DFT results

We ran HISS on the PtTl2Cl4Br2 (101) surface in I4/mmm, no. 139 (17.1 Å film) and found that its calculated band gap is 3.10 eV.

When La substituting for Y in YCu3Al2 in Cmmm (1 in 6) is calculated with HSE06, the DOS near EF (about ±0.4 eV) is 0.335 states/eV per atom.

When the Al5Co4V (101) surface in P4/mmm, no. 123 (11.0 Å film) is calculated with r²SCAN (remark: doubtful), the calculated band gap is 0.00 eV.

We ran PET-OMAD-S (machine-learned potential) on neutral carbon at an interstitial site (C_i) in Sc2TeSe in P-6m2, no. 187 (48-atom cell, from the pure elements) and found that its formation energy is 1.93 eV.

When K4Cu2AsSb in Amm2 is calculated with GGA-PBEsol, the arithmetic mean of the Voigt and Reuss shear moduli is 9.65 GPa, the modulus of elasticity (Hill average) is 25.12 GPa, the Hill-averaged Poisson ratio is 0.301, the polycrystalline longitudinal sound velocity is 3.169 km s⁻¹, the transverse elastic wave velocity in the polycrystal is 1.690 km s⁻¹ and the ΘD (elastic) is 181.9 K.

When the SrTe3 (100) surface in P-42_1m, no. 113 (7.8 Å film) is calculated with HSE06, the IP is 5.70 eV.

When P substituting for S (site 1 of 3) in a sheet of In2Ga2S3Te3 (1 in 6) is calculated with r2SCAN+SOC (remark: doubtful: it includes the strain energy of another functional's geometry), the ΔE_sub is 1.64 eV.

We ran vdW-DF-C09 on a neutral vacancy on the indium sublattice (VIn) in In2Ni2Mg3 in R-3m, no. 166 (28-atom cell) and found that its DOS near EF (about ±0.4 eV) is 0.419 states/eV per atom.

We ran r²SCAN on Sc2Fe3Ir in P63/mmc (remark: doubtful) and found that its DOS near EF (about ±0.4 eV) is 0.867 states/eV per atom and its maximum atom-resolved spin moment is 2.560 μ_B.

When a neutral Ti-on-Hf antisite (site 1 of 4) in Hf7TiC8 in C2/m (32-atom cell) is calculated with r2SCAN-L, the DOS near EF (about ±0.4 eV) is 0.140 states/eV per atom.

We ran MACE-MPA-0 (machine-learned potential) on Fe2P-type dipalladium silicide and found that its elastic tensor component C44 is 86.85 GPa, its Hill-averaged Poisson ratio is 0.370, its polycrystalline longitudinal sound velocity is 5.093 km s⁻¹, its transverse elastic wave velocity in the polycrystal is 2.316 km s⁻¹ and its ΘD (elastic) is 319.1 K. Experiment gives it a Debye temperature of 337 K (calorimetric, low-temperature specific heat).

When a neutral nickel antisite on the titanium site (NiTi) (next to 4 Co, 2 Ni and 5 Si) in NiCoTi2Si2 in Pmc2_1, no. 26 (24-atom cell, from the pure elements) is calculated with r2SCAN+rVV10 (remark: doubtful: it includes the strain energy of another functional's geometry), the formation energy is 1.98 eV.